First-principles data

[PBEsol] CaAl2O4 (space group P21/m), Zn substituting for Ca, 1 in 4: energy of substitution = 4.54 eV
[HSE06] Ge₄Pd₂Sr₃ (space group #12), (001) facet, film 17.5 angstroms in thickness (remark: doubtful: it includes the strain energy of another functional's geometry): surface energy σ = 0.81 J m-2
[HSE06] MoRh (space group P4/mmm), (110) surface, 11.5 Å film: calculated Eg = 0.00 eV [expt.: bulk MoRh (phase not stated): band gap 0 eV (a metal, no gap)]
[HSE06] AlCNNb (space group #156), (112̄0) facet, film 4.8 angstroms in thickness (remark: doubtful: it includes the strain energy of another functional's geometry): surface energy σ = 1.62 J m-2
[HSE06+D3] In2Po5 (space group C2/m), sheet, 2 layers: ionization potential = 4.92 eV
[SevenNet-l3i5+D3(BJ) (machine-learned potential)] Al₂GaIn₃P₆ (space group #8), neutral P vacancy (site 6 of 6), 36-atom supercell, elemental reference states: energy of formation = 2.12 eV
[r²SCAN] MnTa₂W (space group #123), (110) facet, film 8.8 angstroms in thickness (remark: doubtful: a missing or small moment may come from starting with too little spin, or none): work function φ = 4.76 eV
[LDA] Cu₂Ni (space group #164), (0001) facet, film 12.2 angstroms in thickness: work function φ = 5.26 eV